First-principles data

Formula; Space group; System; Theory; Remark; Cell volume per atom [A^3/atom]
ordered InSb₀.₇₅P₀.₂₅; P4̄3m; -; DFT-PBEsol; -; 32
Co2 Ir1; P3̄m1; +2.4% uniaxial strain along [0001]; DFT-PBEsol; not the ground state; 12